First-principles data

With DFT-r2SCAN, we obtain for SnTcHf [No. 139] a DOS at the Fermi level (SOC included) of 0.35 per eV per atom.
Calculations on Au2IrSc8 [No. 12] with DFT-r2SCAN yield a DOS at the Fermi level (SOC included) of 0.37 per eV per atom.